DFT results

MoAgSbS in R3m
functional: r2SCAN+rVV10
energy of formation: -0.20 eV/atom

Ag2GaBO4 in P21/c
functional: r²SCAN
energy of formation: -1.49 eV/atom

Sc₆MnNi in R3m
functional: r²SCAN
energy of formation: -0.07 eV/atom

MgZnBeO₃ in P6₁
functional: r²SCAN
energy of formation: -2.46 eV/atom

Zn3ScN3 in P63/mmc
functional: r²SCAN
energy of formation: -0.65 eV/atom

Mn₃InGaAs₄ in P3m1
functional: r2SCAN+rVV10
energy of formation: -0.36 eV/atom

Nb₂MnAl₅ in P4/nmm
functional: r²SCAN
energy of formation: -0.38 eV/atom

K₂Zn₇Po₄ in P2/m, without spin polarization
functional: r²SCAN
energy of formation: -0.22 eV/atom

InGa₂AlO₆ in P2₁/m
functional: r²SCAN
energy of formation: -2.31 eV/atom

Pb₃Se₄ in C2/m
functional: r2SCAN+rVV10
energy of formation: -0.49 eV/atom

Cs₂₃Ti₁₂O₃₅ in Cm
functional: r2SCAN+U
energy of formation: -2.58 eV/atom

Zr2CuGe2 in C2/m
functional: r²SCAN
energy of formation: -0.72 eV/atom